Computed values

Crystal, Theory, Energy relative to the initial configuration [eV]
"Si: silicon with 1 C, 1 N and 2 H added, and 1 Si removed, in charge state −1, structure 1213b7", r²SCAN, -0.49